DFT results

crystal & space group & case & theory & exfoliation energy per unit area from dispersion-uncorrected HSE06 [meV/Å^2] \\
\hline
2H-WS2 & P63/mmc & scheme: MBD-FI, parts: layers & HSE06 without dispersion (on r2SCAN+D4's structures) & -2.8 \\
As2Te2S & R-3m & scheme: MBD, parts: layers & HSE06 without dispersion (on r2SCAN+D4's structures) & 0.9 \\